Simulation summary

r2SCAN + T-matrix and Boltzmann transport predicts that Mg at an interstitial site in 4H-SiC (4H phase, 1 × 10^20 cm^-3 of defects with charge +2, ignoring scattering by free carriers, mean over crystal directions) (remark: this method missed its lab check on dopants that give free carriers; the defect's scattering is probably a little low) has a lattice thermal conductivity reduction at 300 K of 37 % and an extra thermal resistivity at T = 300 K of 1.4 m K/kW.
PBEsol (partly with r2SCAN force constants) + T-matrix and Boltzmann transport predicts that a substitutional Te dopant in C (space group Fd-3m) (+2 charge state, 1 × 10²⁰ defects per cm³, excluding phonon scattering by free carriers) (remark: the same calculation in r2SCAN missed its lab check on dopants that give free carriers; from a small supercell, whose images affect the defect strongly) has a lattice thermal conductivity reduction at 300 K of 80 % and an extra thermal resistivity at T = 300 K of 1.7 m K/kW.